Simulation summary

[rev-vdW-DF2] Si(110) slab with H atoms on the remaining surface sites, band of the Si-H stretch of SiH bonded to Ge and two Si (one mode per cell) at the reacting site after the step Cl* + H* → HCl(g) (at two bonded surface atoms (Si-Cl and Ge-H)), simulation cell of 1.3 nm² (remark: not checked against measurements; the product may have lower forms): out-of-plane IR intensity per cell = 5.8 km/mol
[r2SCAN+rVV10] a-SiO₂ (4.1 OH/nm²), band of the rock of CH3 bonded to C (mixed with the C-C stretch of CH2 bonded to C and Si; wag of CH2 bonded to C and Si; the higher in wavenumber of 2 such; one mode per cell) at the reacting site after the step O-H* + Si(nPr)Cl3 → O-Si(nPr)Cl2* + HCl, simulation cell of 1.5 nm² (remark: not checked against measurements; one small patch, and a learned potential made the glass; the product may have lower forms): out-of-plane IR intensity per cell = 2.2 km/mol
[DFT-PBEsol] β-Si₃N₄(10-10) with 4.5 NH₂/nm² and 4.5 NH/nm², band of the wag of NH2 bonded to Si (mixed with the motion of the slab's own bonds; Si-N stretch of NH2 bonded to Si; 6 modes per cell), simulation cell of 1.3 nm² (remark: not checked against measurements; less sure, as it couples to atoms that were held; rough, from few k-points): in-plane IR intensity per cell (x + y) = 2500 km/mol
[r2SCAN+rVV10] Ge(100)-(2×1), with one H on each dimer atom, band of the symmetric Si-C stretch of CH3 bonded to Si (one mode per cell) at the reacting site after the step Ge-H* + SiMe3(NMe2) → Ge-SiMe3* + HNMe2, 1.3 nm² cell (remark: not checked against measurements; this method's intensities are noisy on Si and Ge, and weak ones by twofold or more; the product may have lower forms): out-of-plane IR intensity per cell = 6.2 km/mol
[r2SCAN+rVV10] hydroxylated α-Al2O3(0001), with 15.3 bridging OH per nm², band of the bend of OH bonded to two Al (the 4th highest in wavenumber of 5 such; one mode per cell) at the reacting site after the step O-H* + MoCl5 → O-MoCl4* + HCl, 1.4 nm² cell (remark: not checked against measurements; the product may have lower forms): out-of-plane IR intensity per cell = 37 km/mol
[DFT-PBEsol] AlN(10-10), with one NH2 on each top Al and one H on each top N, band of the bend of NH bonded to Al and Hf (the lower in wavenumber of 2 such; one mode per cell) at the reacting site after the step N-H* + HfCl4 → N-HfCl3* + HCl, 0.9 nm² cell (remark: not checked against measurements; the product may have lower forms): out-of-plane IR intensity per cell = 0.0 km/mol
[DFT-PBEsol] hydroxylated monoclinic HfO₂(-111) slab carrying 2.3 bridging and 2.3 terminal OH groups per square nanometer, band of the symmetric C-H stretch of CH3 bonded to Si (the higher in wavenumber of 2 such; one mode per cell) at the reacting site after the step O-H* + SiMe2(NMe2)2 → O-SiMe2(NMe2)* + HNMe2, simulation cell of 1.3 nm² (remark: not checked against measurements; the product may have lower forms): out-of-plane IR intensity per cell = 2.2 km/mol